## ScSeCl, neutral chlorine on the selenium site in a sheet, 36-site supercell, all Δμ = 0 relative to the elemental phases
MS-PBEl results
remark: doubtful: it includes the strain energy of another functional's geometry
E_form: 0.29 eV

## GaAl4P4As (100) surface [Imm2, No. 44], film thickness 3.9 Å
DFT (PBEsol) results
calculated lowest direct bandgap: 2.069 eV

## MgLa2VO6 (11-20) surface [R-3, No. 148], film thickness 11.1 Å
hybrid DFT (HSE06) results
calculated electronic band gap: 2.54 eV

## Zr2Ge, (100) slab, approximately 10 Å thick, with Hf on the outermost Zr sites
hybrid DFT (HSE06) results
calculated electronic band gap: 0.00 eV

## cotunnite HfO2 [Pnma, No. 62]
rMS-RPBEl results
remark: doubtful: it includes the strain energy of another functional's geometry
formation enthalpy: -3.24 eV atom⁻¹
measured: HfO2 (monoclinic, P21/c): formation enthalpy -1144.7 kJ/mol (298 K)

## Sc8Ta (001) surface [I4/mmm, No. 139], film thickness 4.5 Å
PET-MAD-S 1.6 (machine-learned potential) results
specific surface energy: 1.09 J/m2

## FePTe [P21/c], (001) surface, 11.0 Å film
DFT (LDA) results
remark: doubtful: it includes the strain energy of another functional's geometry
specific surface energy: 1.35 J/m2

## BaSrMgHgN [Pmmm, No. 47]
DFT (PBEsol) results
cell volume per atom: 25.4 Å3/atom